1. α-cristobalite SiO2(101) with 4.9 single silanols per nm², band of the Si-O stretch of O bonded to Hf and Si (mixed with the Hf-O stretch of O bonded to Hf and Si; motion of the slab's own bonds; one mode per cell) at the reacting site before the step O-Hf(C5H5)(NMe2)2* → O-HfH(C5H5)(NMe2)* + MeN=CH2 (earlier: HfCp(NMe2)3 binds at O-H and loses NMe2 as HNMe2), 1.6 nm² cell: GGA-PBEsol mean length of the bonds involved in the stretch 1.612 angstrom
2. H-covered Si(001)-2×1, band of the Ge-H stretch of GeH2 bonded to two Si (4 modes per cell) at the reacting site before the step H* + H* → H2(g) (with one atom from each of two neighbouring top atoms that aren't dimerised (GeH-H and GeH-H); each site atom also has an outer H), 2.4 nm² cell: r2SCAN+rVV10 mean length of the bonds involved in the stretch 1.535 angstrom, Cartesian force constant of the bonded pair projected onto the bond axis 15.2 eV/Å²